Simulation summary

We ran r2SCAN meta-GGA on Cu2Li4SbAsS8 (space group Cm) and found that its r2SCAN high-frequency relative permittivity is 6.33.
When Hg2Ag3NaGe2S8 (space group P-4) is calculated with r2SCAN meta-GGA, the r2SCAN high-frequency relative permittivity is 6.69.
When TeO3 (space group R-3c) is calculated with r2SCAN meta-GGA, the r2SCAN high-frequency relative permittivity is 4.40.
When CuNa5P2 (space group P63/mmc) is calculated with r2SCAN meta-GGA, the r2SCAN high-frequency relative permittivity is 5.95.
We ran r2SCAN meta-GGA on Li2Sr3CaY2Mg10N12 (space group P3m1) and found that its r2SCAN high-frequency relative permittivity is 5.55.
We ran r2SCAN meta-GGA on TaGaBa2O6 (space group Fm-3m) and found that its r2SCAN high-frequency relative permittivity is 4.49.
We ran r2SCAN meta-GGA on GaIn7S8 (space group Pm) and found that its r2SCAN high-frequency relative permittivity is 8.30.
We ran r2SCAN meta-GGA on spinel Sc2CdSe4 and found that its r2SCAN high-frequency relative permittivity is 7.61.
When Pa2BaO6 (space group C2/m) is calculated with r2SCAN meta-GGA, the r2SCAN high-frequency relative permittivity is 5.15.
We ran r2SCAN meta-GGA on Ca2Sr2Ba2RbH5S4 (space group C2/m) and found that its r2SCAN high-frequency relative permittivity is 3.89.
When LuAP (AlLuO3) is calculated with r2SCAN meta-GGA, the r2SCAN high-frequency relative permittivity is 3.82.
When TlIn2B3O9 (space group C2/c) is calculated with r2SCAN meta-GGA, the r2SCAN high-frequency relative permittivity is 3.73.
We ran r2SCAN meta-GGA on K2Zn3H8 (space group P4bm) and found that its r2SCAN high-frequency relative permittivity is 3.61.
We ran r2SCAN meta-GGA on monoclinic ScNa3F6 and found that its r2SCAN high-frequency relative permittivity is 1.99.
When SiNF (space group P-3m1) is calculated with r2SCAN meta-GGA, the r2SCAN high-frequency relative permittivity is 2.80.
We ran r2SCAN meta-GGA on Li3Ag4CuCd4In8S20 (space group I-4) and found that its r2SCAN high-frequency relative permittivity is 6.51.
We ran r2SCAN meta-GGA on Zn8P2SeS3Br2 (space group P-4) and found that its r2SCAN high-frequency relative permittivity is 5.86.
When Al4Zn4Mg3Cu6Se16 (space group P1) is calculated with r2SCAN meta-GGA, the r2SCAN high-frequency relative permittivity is 6.59.
We ran r2SCAN meta-GGA on monoclinic Al2SrO4 and found that its r2SCAN high-frequency relative permittivity is 2.75.
When WMo2Te6 (space group Cmcm) is calculated with r2SCAN meta-GGA, the r2SCAN high-frequency relative permittivity is 15.09.
When ZrS3 (space group P21/m) is calculated with r2SCAN meta-GGA, the r2SCAN high-frequency relative permittivity is 6.98.
We ran r2SCAN meta-GGA on Li6Zn6SbO24As5 (space group P1) and found that its r2SCAN high-frequency relative permittivity is 2.92.
When HgBaSe (space group P4/nmm) is calculated with r2SCAN meta-GGA, the r2SCAN high-frequency relative permittivity is 8.29.
We ran r2SCAN meta-GGA on low-temperature monoclinic BiBaO3 (space group P21/c) and found that its r2SCAN high-frequency relative permittivity is 8.38. When BiBaO3 (C2/m) is measured, the electronic permittivity is 5.7.
We ran r2SCAN meta-GGA on ZnGa2GeAsP3 (space group Cm) and found that its r2SCAN high-frequency relative permittivity is 10.45.
When Ca3BiI3 (space group P21/m) is calculated with r2SCAN meta-GGA, the r2SCAN high-frequency relative permittivity is 4.95.
We ran r2SCAN meta-GGA on Al2BaLi2O2N2 (space group P4/m) and found that its r2SCAN high-frequency relative permittivity is 4.52.
When AlInF4 (space group Cc) is calculated with r2SCAN meta-GGA, the r2SCAN high-frequency relative permittivity is 3.30.
We ran r2SCAN meta-GGA on ZnCdGe2P4 (space group I-4) and found that its r2SCAN high-frequency relative permittivity is 10.79.
We ran r2SCAN meta-GGA on Lu8O11 (space group Cc) and found that its r2SCAN high-frequency relative permittivity is 4.86.
We ran r2SCAN meta-GGA on Ca2CuGa2As3 (space group P-6m2) and found that its r2SCAN high-frequency relative permittivity is 12.17.
When Bi2Mg8Te5 (space group I-4m2) is calculated with r2SCAN meta-GGA, the r2SCAN high-frequency relative permittivity is 6.35.